Computed values

Compound	Symmetry	Functional	Remark	Formation enthalpy [eV atom⁻¹]
orthorhombic PtFe7	Pmmm	PET-OMat-S (machine-learned potential)	-	-0.03
orthorhombic Be3CdS3Se	Amm2	GGA-PBEsol	-	-0.77
rhombohedral Ti2W3Ta2	R-3m	DFT-LDA	-	-0.02
tetragonal VCs2Br4I2	I4/mmm	SevenNet-l3i5 (machine-learned potential)	-	-1.30
monoclinic Ni9Nb4Ti2	C2/m	HSE06 hybrid DFT	doubtful: it includes the strain energy of another functional's geometry	-0.12
Li3AuI4	Amm2	r²SCAN+SOC	doubtful: it includes the strain energy of another functional's geometry	-1.11
monoclinic GaAgMgSe3	Cm	PET-OMat-S+D3(BJ) (machine-learned potential)	-	-0.65
tetragonal Al2Co4NbTa	P4/mmm	TPSS	-	-0.48
tetragonal MgBa2F6	I4/mmm	HSE06 hybrid DFT	-	-3.92
monoclinic SnNi2V	P21/m	r2SCAN meta-GGA	-	-0.12
rhombohedral Zn7STe6	R-3m	r2SCAN meta-GGA	-	-0.26
trigonal Zr3TiC2Ga2	P3m1	PET-MAD-S 1.6 (machine-learned potential)	-	-0.84